DFT-r2SCAN predicts that a carbon atom occupying a nitrogen lattice site (site 5 of 8) in monoclinic In3Ga2Al3N8 (indium gallium aluminum nitride) [Pm] (6.25% C-doped) has a largest spin moment on one atom of 0.328 μB.

DFT-PBEsol gives a chlorine atom occupying an oxygen lattice site (next to 3 Sn) in trigonal ZrSnO4 (zirconium tin oxide) [P-3m1] (1 in every 16 substituted) a calculated widest gap near the Fermi level of 1.813 eV and a calculated gap between filled and empty levels of 0.000 eV.

PET-MAD-S 1.6+D3(BJ) (machine-learned potential) predicts that monoclinic In5GaSe6 (indium gallium selenide) [Cm] has a shear modulus (Hill average) of 16.06 GPa, a Young's modulus (Hill average) of 40.82 GPa and a Poisson's ratio (Hill average) of 0.271.

DFT-PBE gives cubic SnPbZr6O8F12 [F-43m] a hole mass (harmonic mean over directions) of 0.857 m_e.